First-principles data

r2SCAN+rVV10 predicts that (La, P) co-doped rutile TiO<sub>2</sub> with 1 La and 1 P on Ti sites in 8 formula units (minimum-energy configuration among those examined, symmetry P1, at zero applied stress) (remark: not checked against measurements; the rutile cell is partly reconstructed) has a mean bond length of La of 2.494 Å, a shortest bond of La of 2.328 Å, an effective coordination number of La of 6.8, a largest displacement of La from its ideal site of 1.28 Å, a mean bond length of Ti of 1.902 Å and a shortest bond of Ti of 1.749 Å.

r2SCAN+rVV10 predicts that the perovskite phase of LaLuO<sub>3</sub> (coherently strained (001) film, biaxial ε<sub>∥</sub> = -2%, P21/m symmetry) (remark: not checked against measurements) has a mean bond length of La of 2.475 Å, a shortest bond of La of 2.347 Å, an effective coordination number of La of 5.9, a largest displacement of La from its ideal site of 0.30 Å, a mean bond length of Lu of 2.171 Å and a shortest bond of Lu of 2.142 Å.